DFT results

crystal, symmetry, theory, valence-band separation Ev1 − Ev2 [eV]
Na2HfTeO6, R-3, DFT-r2SCAN, 0.00
C10H10Cl2HgN6O2, P-1, r2SCAN+rVV10, 0.14
Li3AgAt4, "I-42m, no. 121", r2SCAN+rVV10, 0.00
MgTiRhGa, F-43m, DFT-r2SCAN, 0.00
SrPmAl3O7, "Cmm2, no. 35", DFT-r2SCAN, 0.05
CsZnTiOF5, "Imma, no. 74", DFT-r2SCAN, 0.00
K3Tl2AcO6, C2/m, DFT-r2SCAN, 0.02
BaZnTe2O7, "Ama2, no. 40", DFT-r2SCAN, 0.00
Al2SnTe, "I-42d, no. 122", r2SCAN+rVV10, 0.00
In2TiO5, "Pnma, no. 62", DFT-r2SCAN, 0.00
Rb2Na3InO4, "Pnnm, no. 58", DFT-r2SCAN, 0.00
Rb4HCl3, "Cmmm, no. 65", r2SCAN+rVV10, 2.11
ordered Mg0.75Cd0.25Se, "P-43m, no. 215", r2SCAN+rVV10, 0.00
SrTa2S6, C2/m, r2SCAN+rVV10, 0.58
Rb5GaBr6, "C2/m, no. 12", r2SCAN+rVV10, 0.88
YScSi2O7, "C2, no. 5", DFT-r2SCAN, 0.12
Cs2KZn2F7, "I4/mmm, no. 139", DFT-r2SCAN, 0.06
LiAl2(OH)6Br, "P63/mcm, no. 193", r2SCAN+rVV10, 0.00
Tl2Mg2US6, "C2/m, no. 12", r2SCAN+rVV10, 0.02
SrAs2O6, "C2/c, no. 15", DFT-r2SCAN, 0.49
HoH2Br, "R-3m, no. 166", r2SCAN+rVV10, 1.69
ordered Ba0.8Sr0.2Te, "R-3m, no. 166", r2SCAN+rVV10, 0.00
SrMg5P4, "P-3m1, no. 164", DFT-r2SCAN, 0.18
MgV2Co3Sb3, "Cc, no. 9", DFT-r2SCAN, 0.00